Q: What does RPBE give for SiGeC2 (#123) (remark: doubtful)?
A: The mixing energy relative to GeC and SiC in the Fm-3m structure is 71.01 meV atom⁻¹.